Simulation summary

Substitutional Mn on the Zn site ($\mathrm{Mn_{Zn}}$) in cubic ordered ZnSe$_{0.25}$S$_{0.75}$ [P$\bar{4}$3m] (ordered alloy, at the chemical-potential limit that minimizes the defect formation energy, μ_Mn = -2.07 eV and μ_Zn = -1.65 eV referenced to the elements) was studied in r²SCAN with HSE06 band edges (remark: not checked against measurements), where its ΔE$_{f}$(q = 0) with the Fermi energy at the VBM equals 0.15 eV, its ΔE$_{f}$(q = -1) with the Fermi energy at the VBM equals 3.72 eV and its defect formation energy at mid-gap equals 0.15 eV.

Al on Zr's site in ZrO2 [P42/nmc] (in the growth that favours it most, with chemical potentials relative to the elements of -6.62 eV for Al and -8.96 eV for Zr) was studied in r²SCAN with HSE06 band edges (remark: not checked against measurements), where its ΔE$_{f}$(q = +3) with the Fermi energy at the VBM equals -2.08 eV.